{"compound": "triclinic C17H22B10", "space_group": "P-1, No. 2", "system": "at 6 GPa", "method": "r²SCAN+D4", "m_e* [m_0]": 2.49}